Computed values

| compound | method | remark | log10 of the forward rate constant in s⁻¹ (200 °C) | log10 of the forward rate constant in s⁻¹ (300 °C) | log10 of the forward rate constant in s⁻¹ (400 °C) |
|---|---|---|---|---|---|
| the reaction AlH3Br* → AlH2Br* + H* on Mo(110) | harmonic transition-state theory on r²SCAN+rVV10//rev-vdW-DF2 | the same calculation in rev-vdW-DF2 missed its lab check on barriers; a bond is so stretched that an adsorbate may be little more than its pieces | 12.2 | 12.3 | 12.4 |